Calculated properties

HSE06 gives HgIn2S4 (#227) a magnetization M of 0.00 Bohr magnetons per atom. r²SCAN gives Lu2BeZn (#225) an E_form of -0.17 eV/atom. isotropic Eliashberg theory in PBEsol gives SrGaSi (#187) an isotropic Eliashberg Tc of 7.5 K. r2SCAN, for one domain at 0 K predicts that Li2BeCl4 (#121) has an unsigned longitudinal piezoelectric modulus d in the c direction of 0.0 pC/N.